Simulation summary

bare NiSi(010), in the setting Pnma, whose b is the shortest axis, recoil ejection of Si from the surface, kick along the outward normal to the Si atom, which has 4 Si-Ni and 1 Si-Si bonds to the surface and lies 0.01 Å below the highest atom, 1.13 nm² cell at 0 K, one trajectory after a recoil of 7.208 eV by r2SCAN molecular dynamics → peak retarding force on the recoiling silicon atom 2.67 eV/Å, upward shift of the silicon atom where the force is largest 1.70 angstrom, θ_exit (from the surface normal, as the Si comes clear) 62 deg, kinetic energy of Si parallel to the surface at the moment of escape 0.56 eV, Ek(slab) when the Si gets clear of the surface 0.33 eV, greatest atomic displacement in the substrate at the instant the recoiling Si escapes 0.61 angstrom